Formula  Case  Method  Remark  Initial-state ΔBE(O 1s) vs. defect-free crystal (single atom at r = 4.2 Å from defect center) [eV]  Initial-state ΔBE(Si 2p) vs. defect-free crystal (single atom at r = 4.5 Å from defect center) [eV]  Initial-state ΔBE(Si 2p) vs. defect-free crystal (single atom at r = 4.6 Å from defect center) [eV]  Initial-state ΔBE(O 1s) vs. defect-free crystal (single atom at r = 5.9 Å from defect center) [eV]
α-quartz silicon dioxide  F–Sn defect pair (F(O)–Sn(Si)), charge state +1  r2SCAN meta-GGA  such values missed their lab check  0.55  1.55  1.46  1.20